Calculated properties

Crystal  Case  Theory  Quadrupole coupling eQVzz/h of ⁶⁹Ga [MHz]  Net spin on the atom (in its Voronoi cell) [electrons]
hexagonal gallium(III) nitride  manganese–aluminum defect pair (Mn_Ga–Al_Ga), charge -1, spin 5/2, about C1 symmetry, nucleus: Ga with 4 N at 1.90 to 1.96 Å, 3.2 Å from the atom with the most spin, mean of 2 alike  PBEsol on HSE06 geometries  -11.8  0.015